Simulation summary

Nb₃Ir₄Zn in P4/mmm, No. 123, (110) slab, 6.1 Å film by r²SCAN => average nearest-neighbour interatomic distance 2.617 Å, film thickness t from the outermost nuclear positions 5.115 Å, smallest interatomic separation 2.536 Å
Ag₆Al in C2/m, No. 12, (001) slab, 6.3 Å film by r²SCAN => average nearest-neighbour interatomic distance 2.746 Å, film thickness t from the outermost nuclear positions 5.072 Å, smallest interatomic separation 2.692 Å